Simulation summary

Task: estimate the DFT-r2SCAN result for BaSn (Pm-3m).
Answer: net magnetization 0.00 μB/atom

Q: What does DFT-r2SCAN give for Pb₃TiO₆ (R3) (remark: without LO-TO splitting)?
A: The ω_max(Γ) is 641 cm^-1.

Task: estimate the r2SCAN, of the electrons alone result for KLi₂In₂As₃ (P-4m2).
Answer: refractive index n 3.042 and birefringence δ 0.275

Task: estimate the DFT-HSE06 result for As₂Te₂S (R-3m).
Answer: calculated smallest direct band-gap energy Eg,dir 1.11 eV

Q: What does DFT-r2SCAN give for CaAc₃P₂Te₂ (R-3m)?
A: The formation energy from the elements is -1.85 eV per atom.

Q: What does PBEsol, from the optical spectrum give for ScTa₂AlC₂ (P6₃/mmc) (wavelength: 633, thickness: 10)?
A: The intraband plasma frequency is 4.22 eV.

Task: estimate the DFT-PBEsol result for KPt₂ (Pmma) (wavelength: 633, thickness: 10).
Answer: lowest principal plasma energy 0.30 eV, principal plasma energy ratio ħω_p,mid/ħω_p,max 0.98, reflectivity R(λ = 633 nm) 61 %, −Re(ε)/Im(ε) at a wavelength of 633 nm 1.47, L* 81 and redness (a*) 0.00

Task: estimate the DD-r2SCANH with spin-orbit coupling result for RbCuBr₂ (I4/mcm).
Answer: calculated band-gap energy 5.30 eV